First-principles data

| Crystal | Space group | System | Theory | Remark | Result |
|---|---|---|---|---|---|
| Cu(P(CH3)3) adsorbed on Al-terminated θ-CuAl2(001) | - | - | rev-vdW-DF2 | - | q_ads (Bader) -0.56 e; adsorption-induced work function change at a coverage of one adsorbate per 1.46 nm² -0.83 eV; highest harmonic wavenumber of the adsorbate 3035 cm-1 |
| gaseous Fe(CO)4(CNMe) | - | name: tetracarbonyl(methyl isocyanide)iron | ωB97X-D3(BJ) | - | stockholder (Hirshfeld) charge on Fe -0.08 e; lowest carbonyl ligand Hirshfeld charge q(CO) -0.05 e; highest q_Hirshfeld among the carbonyl ligands 0.02 e; Hirshfeld charge on the methyl isocyanide ligand 0.21 e |
| NH3 on alpha-cristobalite SiO2(101) bearing 4.9 surface NH2 groups per nm² | - | not dissociated, surface concentration 0.61E14 cm-2 | RPA+rSE@PBEsol//r²SCAN+rVV10 | not checked against measurements; the surface is metastable, as it has a lower form | adsorption energy (negative if bound) -0.40 eV |
| Al3Cu2 | P-3m1 | r²SCAN geometry | PBEsol + Boltzmann transport with a constant mean free path | the same calculation in r2SCAN missed its lab check | ordinary Hall coefficient R_0 at 295 K in a weak field parallel to a (negative for electron-like carriers) 1.97 ×10⁻¹⁰ m³/C; low-field ordinary Hall coefficient R_H at 295 K for B ∥ c 1.63 ×10⁻¹⁰ m³/C; ordinary Hall effect (OHE) coefficient averaged over orientations at 295 K (weak field, negative for electrons) 1.86 ×10⁻¹⁰ m³/C |